DFT results

With vdW-DF-cx, we obtain for Ag1 Li1 Mg1 O2 [C2/m] a mean electron effective mass of 0.34 electron masses. With BLYP, we obtain for As3 Ca2 Ge2 P1 [C2] a computed band gap of 0.4 eV.